First-principles data

We ran r2SCAN+rVV10 on Sn2Se3 (Pnma) and found that its volume per atom is 27.0 Å^3/atom.
When BaLaAlTiO6 (F-43m) is calculated with HSE06, the computed bandgap is 4.43 eV.
When the (10-1) facet of LiCa3AlAs2Se2 (P2/m) is calculated with r2SCAN+rVV10, the surface energy γ is 0.74 J/m^2.
We ran r2SCAN on KHf2S4 (Pmmn) and found that its compression modulus is 40 GPa.
When the (001) facet of W9S17 (C2/m) (slab: large) is calculated with the study of adsorption in HSE06 (starting from r2SCAN+rVV10's structures), the energy of adsorption of CO from the Heyd–Scuseria–Ernzerhof (HSE06) functional is -0.49 eV.
We ran an optimally tuned hybrid (PBE-based, with a spin-orbit correction) on orthorhombic LaInO3 (Pnma) and found that its computed difference between the minimum direct gap and the fundamental gap with the optimally tuned hybrid functional is 0.00 eV.
We ran r2SCAN on TiFeOsSi (F-43m) and found that its formation energy from the elements is -0.59 eV atom⁻¹.
We ran r2SCAN on the (0001) facet of La2Pd6Si (R-3m) and found that its work function φ is 4.07 eV.